Calculated properties

We ran DFT (LDA) on orthorhombic La2AlTe (space group No. 63) (using the La2InTe cell parameters) and found that its theoretical band gap is 0.00 eV.